DFT results

Ti5O9 (space group P-1), C incorporated on the O sublattice (site 8 of 9), site fraction 1/18 / DFT-PBEsol / electronic density of states near the Fermi level (within about 0.4 eV) 0.484 states/eV per atom / net spin magnetic moment per cell 0.000 Bohr magnetons / highest spin magnetic moment among all atomic sites 0.000 Bohr magnetons
Ta3W2Mo3 (space group Immm) / DFT-PBEsol / wavenumber of the lowest-lying optical phonon at the Brillouin zone centre (negative if imaginary) 92.94 cm^-1
Y2Ni3AlSi4 (space group P-4m2) / DFT-r2SCAN / a 3.910 angstrom / c 9.969 angstrom
Ca4GaSb (space group P4/mmm), neutral Ga-on-Sb antisite defect, supercell of 24 atoms / DFT-PBEsol / electronic density of states near the Fermi level (within about 0.4 eV) 0.659 states/eV per atom
Ru2Rh2NiAl5 (space group P4mm), (110) surface, 4.2 Å film / DFT-PBEsol / surface energy 2.41 J/m^2
Fe4Ni5, (100) film, about 11 Å thick ({110} on the underlying cubic axes), with Ru for the outermost Fe / mBEEF / net magnetization 1.61 μB per atom
Bi2O2Se (space group I4/mmm), S substituting for Se, 1 in 5 / DFT-PBEsol / energy of substitution 0.04 eV
In6Al2P7Sb (space group R3m), Sn incorporated on the In sublattice (site 2 of 6), site fraction 1/18 / DFT-r2SCAN / a 4.158 angstrom / c 81.87 angstrom / average distance from the dopant site to its 4 nearest neighbors 2.570 angstrom / per-atom volume change ΔV/V_0 0.349 %
Ti3Ru2Pt (space group P4/mmm), (101) slab, 11.7 Å thin film / DFT-PBEsol / electronic density of states near the Fermi level (within about 0.2 eV) 0.800 states/eV per atom
Li2Nb2Se3S (space group P3m1) / DFT-PBEsol / average electron effective mass 0.50 m_0
scheelite EuVO4, (001) slab, 5.7 Å thin film / DFT-r2SCAN / electron affinity χ 6.93 eV
Mn2Fe4CoPd5 (space group Pmm2) / HSE03 (remark: not the ground state) / calculated E_g 0.00 eV